We ran r2SCAN+rVV10 on Li₂Ca₁₁Si₄S₁₄ (P3̄m1, #164) and found that its calculated Kane energy parameter of the lowest vertical band-to-band transition is 1.36 eV.

We ran r²SCAN on Lu₂Cu₄O₅ (P2₁/m, #11) and found that its calculated Kane energy parameter of the lowest vertical band-to-band transition is 0.00 eV.

When HgIn₂Te₃Se (P1, #1) is calculated with r2SCAN+rVV10, the calculated Kane energy parameter of the lowest vertical band-to-band transition is 6.65 eV and the calculated optical absorption edge minus bandgap is 0.10 eV.

When Mg₂AsI₆Br (C2/m, #12) is calculated with r²SCAN, the calculated Kane energy parameter of the lowest vertical band-to-band transition is 1.44 eV.